Simulation summary

the gas-phase dissociative electron attachment e⁻ + Zr(iPr)Cl3 → Zr(iPr)Cl2⁻ (rearranged) + Cl
functional: CCSD(T)//ωB97X-D3(BJ)
remark: not checked against measurements; a ground state's spin is unsure
Eth (thermochemical, 0 K): 4.11 eV

gas-phase dissociative electron attachment e⁻ + Pt(CO)3(SMe2) → Pt(CO)3⁻ + Me2S
functional: ωB97M-V//ωB97X-D3(BJ)
remark: not checked against measurements
Eth (thermochemical, 0 K): -0.67 eV